Computed values

crystal	symmetry	system	method	remark	result
GeSi₆	R3̄m	-	DD-r2SCANH	-	computed largest Eg near the Fermi energy 1.114 eV; computed energy separation between the highest filled and lowest empty states 1.114 eV
CaCu2O3	Pmmn	Zr substituting for Ca, 1 in 8	LDA	-	DOS within ~0.4 eV of EF 0.308 states/eV per atom
Sb₆S₄Te₅	C2/m	atomically thin sheet, 1 layer	HISS+SOC	-	EA 4.7 eV
KGeO6I	P312	-	MACE-MPA-0 (machine-learned potential)	-	C44 11.82 GPa; polycrystalline Poisson's ratio ν (Hill average) 0.277; longitudinal sound speed in the polycrystalline material 4.594 km/s; transverse acoustic velocity vT in polycrystalline form 2.552 km/s; ΘD (elastic) 338.2 K
Mg₇AuC₁₂	Cm	far pair	r2SCAN	-	computed largest Eg near the Fermi energy 0.888 eV; computed energy separation between the highest filled and lowest empty states 0.888 eV
Mn₃B₂ (101) surface	P4/mbm	7.7 Å film	PBEsol	-	computed E_gap 0.0 eV
MgCuSb	P63mc	(10-10) surface, 7.5 Å film	PBEsol	-	DOS within ~0.2 eV of EF 0.255 states/eV per atom
Sc₆RuGe₂ (101̄0) surface	P6̄2m	12.5 Å film	PBEsol	-	DOS within ~0.2 eV of EF 0.936 states/eV per atom
Ti₂VSi₂	P4/mbm	As_Si, 1 in 12	PBEsol	-	substitution energy E_sub -0.1 eV
Ta₁₁Nb (010) surface	Cmmm	7.0 Å film	PBEsol	-	specific surface energy 2.6 J m-2
PdNi₅ (101̄0) surface	P6̄2m	11.3 Å film	HSE12s	-	net magnetic moment μ 0.8 μ_B/atom
TiWRh3Co3	P-4m2	neutral Rh-on-Ti antisite, 32-atom cell	HISS	-	DOS within ~0.4 eV of EF 0.457 states/eV per atom
PdWP2	P63/mmc	As substituting for P, 1 in 16	r2SCAN	-	a-axis lattice constant 3.422 Å; unit-cell edge length c 12.01 Å; average nearest-neighbor distance at the 6-coordinate dopant site 2.571 Å; atomic volume change ΔΩ/Ω0 0.701 %
yuanjiangite (AuSn)	-	Ru_Au, 1 in 16	r2SCAN	doubtful	substitution energy E_sub 0.4 eV
Pb₃Sn₂STe₄ (112̄0) surface	R3m	8.9 Å film	PBEsol	-	computed E_gap 0.7 eV
Pd₈InSn₂ (001) surface	Immm	12.1 Å film	PET-OMat-S (machine-learned potential)	-	specific surface energy 1.2 J m-2
Hf₅ZrFeAs₂	Amm2	-	PET-OMat-S (machine-learned potential)	-	E_form -0.6 eV/atom
CaScTaIr2	I-4m2	-	r2SCAN+rVV10	-	V/N 21 A^3/atom
AuAg₂S₂	I4/mmm	Se_S, 1 in 10	r2SCAN+D3(BJ)	-	DOS within ~0.4 eV of EF 0.216 states/eV per atom
L21 ZrCu₂In	-	-	r2SCAN	-	E_form -0.3 eV/atom
La₂IrPd (110) surface	P4/mmm	7.6 Å film	BLYP	-	DOS within ~0.2 eV of EF 0.565 states/eV per atom
Mg3VO4	P2/c	-	evGW0@r2SCAN	-	computed largest Eg near the Fermi energy 3.429 eV; computed energy separation between the highest filled and lowest empty states 3.429 eV
Ti₅In₄Ga (110) surface	P4/mmm	4.1 Å film	r2SCAN	-	work function Φ 4.2 eV
Pt2Te	P63/mmc	(0001) surface, 13.0 Å film	HSE06	-	DOS within ~0.2 eV of EF 0.255 states/eV per atom